compound & case & method & remark & final-state (screening) part of the Al 2p3/2 shift (relative to the substrate's own line) [eV] \\
\hline
AlN(0001) with 0.75 F per top-layer Al atom & surface Al atom (bonded to 3 N and F; 1.8 Å below the adsorbate-free surface's top heavy atom) beside intact adsorbed WF6, at a coverage of 1.00/nm² & r2SCAN ΔSCF on r2SCAN+rVV10 geometries & its lab check passed, but had no case like this; the slab has an unscreened polarization field; a bond of the surface opens & 0.28 \\